| compound | symmetry | system | functional | remark | result |
|---|---|---|---|---|---|
| NbMo2Se2Te4 | P3m1 | (0001) biaxial strain, ε_∥ = -4.5%, ε_⊥ = 0 | optB88-vdW | - | calculated bandgap 0.00 eV |
| BaSrAgBi | F-43m | - | HISS | doubtful: the gap is so narrow that the bands may be inverted | electron band mass 0.13 m0 |
| strontium thioaluminate | Cccm | - | HSE12 | - | calculated E_g^dir 5.360 eV |
| Be4HgS5 | R3m | - | PBEsol | - | incompressibility 86 GPa |
| HgZn2In2O6 | R3m | - | BEEF-vdW | - | calculated bandgap 0.15 eV |
| cristobalite-type PNO | I2_12_12_1 | under uniaxial strain of +1.6% in the [100] direction, other dimensions fixed | r2SCAN+D4 | - | low-frequency dielectric constant 6.0 |
| ordered CuIn0.5Ga0.5W2O8 | C2 | - | r2SCAN | - | calculated bandgap 0.86 eV |
| W2NiAl3 | R-3m | uniaxial strain ∥ [0001]: -1.5% | r2SCAN | - | unit-cell parameter a 5.007 Å; unit-cell parameter c 11.19 Å; density 10.41 g/cm3; mean nearest-neighbour (NN) spacing 2.476 Å; shortest Ni nearest-neighbour distance 2.359 Å; distance from nickel to the furthest atom in its first coordination sphere 2.359 Å |